We ran PBE0-D3(BJ)//ωB97X-D3(BJ) on GeH2(GeH3)⁺ formation from gas-phase Ge2H6 (e⁻ + Ge2H6 → GeH2(GeH3)⁺ + H + 2e⁻) (remark: not checked against measurements) and found that its E_th (thermochemical, 0 K) is 10.82 eV.
We ran harmonic transition-state theory on rev-vdW-DF2 on the reaction CHCHO* → HCO* + CH* on Ru(10-15) (remark: this method missed its lab check on barriers) and found that its log10(k_f/s⁻¹) at 200 °C is 5.4, its log10(k_f/s⁻¹) at 300 °C is 6.7, its log10(k_f/s⁻¹) at 400 °C is 7.7 and its log10 k_b (s⁻¹ per site, unit coverages) at 300 °C is 1.4.
We ran BEEF-vdW on rev-vdW-DF2 geometries on an ordered monolayer of the carboxylic acid C13H10O2 (R-COOH → RCOO* + ½ H2, R = biphenyl-4-yl) on (111) face of bare copper (remark: this kind of calculation missed its lab check) and found that its surface density that minimises the energy per adsorbed molecule (3.64, 4.55 and 5.21 compared) is 4.55 molecules/nm².
We ran DFT (r2SCAN) on a Zn atom (neighbours O at 1.94, 1.95, 1.98 and 1.99 Å; nearest metal Zn at 2.81 Å) in amorphous In-Ga-Zn oxide (In:Ga:Zn = 1:1:4) (defect-free, quenched sample 3) (remark: not checked against measurements; a learned potential made the glass) and found that its Zn 1s binding energy shift in the initial-state approximation, relative to the Zn mean in the pristine film is -0.04 eV.